crystal, space group, system, functional, computed min. direct gap [eV], measured
zinc-blende ZnS, F-43m, at 6 GPa, PBE, 2.339, "ZnS (sphalerite, F-43m) at ambient pressure: band gap = 3.6 eV (at Γ)"